DFT results

Q: What does r2SCAN give for NbCuSi (P4/nmm)?
A: The bulk modulus is 195 GPa.

Q: What does r²SCAN+rVV10 give for the (010) surface of HgZn3S4 (Pmn21)?
A: The ionization potential is 6.1 eV.

Q: What does r²SCAN+rVV10 give for a neutral V<sub>Se</sub> center in W<sub>3</sub>MoSe<sub>8</sub> (P-6m2) (μ_Se at the Se-rich limit)?
A: The formation energy is 3.0 eV.

Task: estimate the r2SCAN result for La2Zr2O7 (Fd-3m).
Answer: depth of the self-trapped hole's level 1.74 eV, hole self-trapping energy 0.59 eV and depth of the level of a hole self-trapped on O 1.74 eV